DFT results

Compound, Symmetry, Case, Method, Remark, Formation energy [eV]
Hf₃NbAl₂C₂, No. 156, "neutral C antisite on the Al site (next to 6 Al and 6 Hf), 32-atom host supercell, chemical potentials taken from the elemental phases", GGA-PBEsol, -, 3.40
Cd5Zn3Se8, Cm, "neutral Zn vacancy (site 2 of 3), 32-atom cell, from the pure elements", HSE06, doubtful: it includes the strain energy of another functional's geometry, 4.39
LaPt₂ZnSi, No. 129, "neutral Pt antisite on the Si site, 30-atom host supercell, chemical potentials taken from the elemental phases", HSE06, doubtful: it includes the strain energy of another functional's geometry, 0.73
Ga₄Al₃Sb₇, No. 146, "neutral Ga vacancy (site 1 of 2), 28-atom host supercell, chemical potentials taken from the elemental phases", LDA, doubtful: it includes the strain energy of another functional's geometry, 2.58